r2SCAN+rVV10 gives polar orthorhombic (Pca21) ZrO2 ((001) film at -1% biaxial strain) a Q_Bader(Zr), mean of 2.69 e and a Q_Bader(O), mean of -1.34 e.
r2SCAN+rVV10 predicts that monoclinic ZrO2 (P21/c) missing 1.56% of its O atoms, with the resulting vacancies uncompensated (clamped to the polar phase's (001) plane at 0% biaxial strain, in its own lowest orientation, Zr32O63 cell) has a Q_Bader(Zr), mean of 2.64 e and a Q_Bader(O), mean of -1.34 e.